{"formula": "intermetallic HfZrPdAg", "sg": "P4mm, No. 99", "xc": "r2SCAN", "density of states at the Fermi level [per eV per atom]": 0.48}
{"formula": "SmGa2", "sg": "P6/mmm", "xc": "r2SCAN", "density of states at the Fermi level [per eV per atom]": 0.38}
{"formula": "cerium tantalum sulfide Ce2TaS6", "sg": "P2_1/c, No. 14", "xc": "r2SCAN", "calculated electronic band gap [eV]": 0.00}
{"formula": "barium scandium aluminum oxide Ba7Sc6Al2O19", "sg": "P6_3/mmc, No. 194", "xc": "r²SCAN shifted to the HSE06 gap", "no(589 nm)": 1.96, "refractive index nc at 589 nm": 2.01}
{"formula": "beta-NaFeO2-type lithium thioindate", "xc": "r2SCAN", "mean Bader basin volume V_Bader of Li [Å3]": 3.7, "mean Bader basin volume V_Bader of In [Å3]": 18.9, "mean Bader basin volume V_Bader of S [Å3]": 34.5}
{"formula": "WFe4Ir", "sg": "F-43m", "xc": "r2SCAN", "calculated band gap in the presence of spin-orbit coupling [eV]": 0.00}
{"formula": "rubidium mercury gallium fluoride RbHgGaF6", "sg": "P312, No. 149", "xc": "r²SCAN shifted to the HSE06 gap", "n(0)": 1.45, "ε∞": 2.11, "n at 589 nm": 1.46, "optical anisotropy Δn in the long-wavelength limit": 0.032, "optical birefringence at 589 nm": 0.034, "constringence": 60}
{"formula": "ordered La3PTe0.5S1.5", "sg": "C2/m, No. 12", "xc": "r²SCAN+rVV10", "mean Bader basin volume V_Bader of La [Å3]": 22.9, "mean Bader basin volume V_Bader of P [Å3]": 32.3, "mean Bader basin volume V_Bader of Te [Å3]": 38.5, "mean Bader basin volume V_Bader of S [Å3]": 29.4}
{"formula": "YRhB4", "sg": "Pbam", "xc": "r2SCAN", "average interband ε₂ between 800 and 2500 nm": 20}
{"formula": "barium rhodium tin antimonide BaRh2SnSb", "sg": "P4/nmm, No. 129", "xc": "r2SCAN", "atomic volume [Å³ per atom]": 23.2}
{"formula": "RhIrZn4Si2", "sg": "P-6m2", "xc": "r2SCAN", "modulus of elasticity in shear [GPa]": 69.0, "modulus of elasticity [GPa]": 181, "Poisson's ratio": 0.31, "ρ [g/cc]": 8.74, "bulk modulus −V(∂P/∂V) [GPa]": 155, "universal anisotropy index A^U": 0.57}
{"formula": "C20H14N2O2", "sg": "P2_1/c, No. 14", "xc": "r²SCAN+rVV10", "mean Bader basin volume V_Bader of C [Å3]": 10.4, "mean Bader basin volume V_Bader of H [Å3]": 6.2, "mean Bader basin volume V_Bader of O [Å3]": 16.4, "mean Bader basin volume V_Bader of N [Å3]": 15.6}